Compound; Symmetry; System; Theory; Remark; CBM depth below vacuum [eV]; expt.
trigonal Cd2HgSe2Te; P3m1; (11-20) surface plane, 8.8 Å film; r2SCAN+D3(BJ); -; 4.16; -
ordered Sb2Se1.5Te1.5; -; nanosheet; DFT (PBEsol); doubtful; 4.59; -
tetragonal cesium rhenium oxide Cs3ReO4; I-42m; (100) surface plane, 16.8 Å film; DFT (PBEsol); -; 2.13; -
ordered MoS0.5Se1.5; -; nanosheet; HISS+SOC; doubtful; 4.12; -
cubic Rb2PdI6; -; (111) surface plane, 12.8 Å film; LAK; -; 5.29; -
CsPdBr3; C2/c; (110) surface, 19.0 Å film; DFT (PBEsol); -; 4.17; -
AsP; P21/m; sheet, 3 layers; HSE06+D3(BJ); -; 4.21; -
ZrTiTe3; P21/m; (010) surface, 7.6 Å film; DFT (LDA); -; 4.67; -
orthorhombic barium cadmium oxide BaCdO2; Pnma; (001) surface plane, 11.9 Å film; HSE03; -; 3.46; -
tetragonal silver bismuth fluoride AgBiF4; P4/mmm; (101) surface plane, 13.0 Å film; DFT (PBEsol); -; 4.25; -
MgPSe3; -; Si incorporated on the P sublattice in a sheet, 12.5% Si; HSE03; -; 6.46; -
rhombohedral magnesium tin phosphide MgSnP; R-3m; (0001) surface plane, 9.1 Å film; DFT (r2SCAN); -; 2.79; -
chalcopyrite CuGaTe2; -; (110) surface plane, 8.5 Å film; DFT (r2SCAN); -; 3.85; -
tetragonal In4GaNAs4; I-4; (100) surface plane, 18.2 Å film; HSE03; -; 4.26; -
tetragonal RaPo3; P4/mbm; (100) surface plane, 8.2 Å film; DFT (r2SCAN); -; 4.11; -
monoclinic Cu2ZnSiS3Te; Cm; (010) surface plane, 7.5 Å film; DFT (LDA); -; 3.72; -
monoclinic thallium indium fluoride TlInF3; C2/m; (010) surface plane, 8.7 Å film; DFT (PBEsol); -; 3.48; -
tetragonal NaBH4; P4_2/nmc; (110) surface plane, 9.0 Å film; BEEF-vdW; -; 1.59; -
monoclinic Eu2CN2Cl2; C2/m; (100) surface plane, 9.4 Å film; hybrid DFT (HSE06); -; 1.09; -
tetragonal ordered Rb0.8K0.2I; I4/mmm; (100) surface plane, 10.2 Å film; DFT (PBEsol); -; 1.84; -
tetragonal SrNbNO2; I4cm; (100) surface plane, 8.3 Å film; DFT (r2SCAN); -; 2.84; -
tetragonal CaPdBN; P4/nmm; (100) surface plane, 13.1 Å film; hybrid DFT (HSE06); -; 2.98; -
orthorhombic tin telluride SnTe; Pnma; nanosheet, 2 layers; vdW-DF2; -; 3.90; SnTe (cubic, Fm-3m): electron affinity = 4.5 eV (298 K)
orthorhombic In3PAs2; Imm2; (100) surface plane, 4.3 Å film; hybrid DFT (HSE06); -; 3.28; -
rhombohedral Cd2Zn2Se3Te; R3m; (11-20) surface plane, 8.4 Å film; hybrid DFT (HSE06); -; 3.80; -
monoclinic Ge5Si; C2/m; (110) surface plane, 7.6 Å film, hydrogen-capped; DFT (r2SCAN); -; 2.91; -
monoclinic Co2TeO3Cl2; P2_1/m; nanosheet, 2 layers; r2SCAN+rVV10; -; 5.89; -
La2CrO6; C2/c; (001) surface, 8.0 Å film; BEEF-vdW; -; 3.16; -
trigonal Li2H6PtO6; P-3; nanosheet, 1 layer; HSEsol; -; 0.96; -
monoclinic potassium cadmium tin phosphide K2Cd3SnP4; Cm; (010) surface plane, 4.3 Å film; DFT (r2SCAN); -; 2.27; -
tetragonal ordered In0.8Ga0.2P; I-4m2; (100) surface plane, 8.2 Å film; vdW-DF2; -; 4.43; -
orthorhombic Ag2SnS2Se; Cmc2_1; (100) surface plane, 18.3 Å film; r2SCAN+D3(BJ); -; 4.58; -